Calculated properties

amorphous oxide with a metal composition of In:Ga:Zn = 4:1:1, In atom (bonded to 5 O at 2.10 to 2.26 Å), sample 5, generated by quenching, no defect introduced; r²SCAN (remark: such values missed their lab check, which had only other elements; a learned potential made the glass); quadrupole coupling constant C_Q of ¹¹⁵In: 256 MHz; η<sub>Q</sub>: 0.42
zinc-blende SiGe [F-43m], B on Si's site next to Sb on Si's site, an ordered alloy, charge 0, Cs symmetry, local vibrational mode: the highest of 3; PBEsol at r2SCAN's lattice; vibrational wavenumber in the harmonic approximation using a cell with 64 sites and a single k point: 565 cm⁻¹
alpha-quartz silicon dioxide, nearest-neighbor Ge<sub>Si</sub>–K<sub>i</sub> pair, charge 0, spin 1/2, about C1 symmetry, nucleus: O with 2 Si at 1.60 to 1.63 Å, 4.32 Å from the atom with the most spin; HSE06 (remark: this charge is never the stable one); isotropic ¹⁷O hyperfine constant A<sub>iso</sub>: -5.35 MHz; uniaxial hyperfine constant b of the oxygen-17 nucleus (A∥ = a + 2b): -1.77 MHz; ¹⁷O quadrupole coupling constant: -4.94 MHz; quadrupolar asymmetry parameter η<sub>Q</sub>: 0.29; Voronoi spin population of the atom: 0.010 electrons; s-projected spin magnetization within the atom's PAW sphere: 0.001 electrons
4H-SiC(0001):H, one H per outermost Si atom, recoil ejection of C from the surface, cell 0.98 nm², 0 K, C lying 2.10 Å below the highest atom (4 C-Si bonds to the surface) recoiling with 19.69 eV at 25° from the outward normal, azimuth random and open, single trajectory; r2SCAN molecular dynamics; upward displacement of the C atom at 35.49 fs: 3.52 Å; upward displacement of the C atom at 47.46 fs: 4.04 Å; upward displacement of the C atom at 60.97 fs: 4.51 Å; upward displacement of the C atom at 77.66 fs: 5.01 Å
amorphous In-Ga-Zn oxide (In:Ga:Zn = 5:1:3), O atom (bonded to 3 In; 3.19 Å from the defect) at an O vacancy (charge 0; the missing O was bonded to 4 In; nearest metals In at 1.8 Å, In at 1.9 Å, In at 1.9 Å, In at 3.6 Å and In at 3.7 Å); r²SCAN (remark: such values missed their lab check; a learned potential made the glass); C_Q (e²qQ/h) of ¹⁷O: 5.18 MHz; η<sub>Q</sub>: 0.39
Ru [P63/mmc], free-standing 0.68 nm thick (11-20) film, 5 atomic layers, with 5 Cl atoms/nm² adsorbed in an ordered layer on the top face; r²SCAN (remark: magnetic here, unlike the bulk, perhaps spuriously; functionals differ widely on its moments); highest atom-resolved magnetic moment: 1.04 Bohr magnetons; minimum local magnetic moment (negative if antiparallel to the largest): -0.91 Bohr magnetons; sum of local magnetic moments per 11-atom cell: 0.34 Bohr magnetons
bare (100) surface of MgO, ordered monolayer of the phosphonic acid C8H19O3P (R-PO(OH)2 → RPO3H* + H*, R = octyl, H* on a surface anion); optB88-vdW on rev-vdW-DF2 geometries (remark: this kind of calculation missed its lab check; at one density or more, protons moved, so the layer isn't quite the equation's product; at one density or more, the molecules pull a cation off the surface, and may etch it); energetically most favorable coverage on a per-molecule basis (out of 3.25, 3.79 and 4.55): 4.55 molecules/nm²
layered hexagonal (held flat) GaN with Ca on 4.17% of the cation sites and Ge on 4.17% of the cation sites, stress-free, one quasi-random Ga44Ca2Ge2N48 cell; HSE06 on r2SCAN+rVV10 geometries (remark: not checked against measurements); valence band offset relative to the wurtzite phase (anion-aligned): 0.48 eV; conduction band edge position relative to the wurtzite conduction band edge, aligned at the anions: -0.07 eV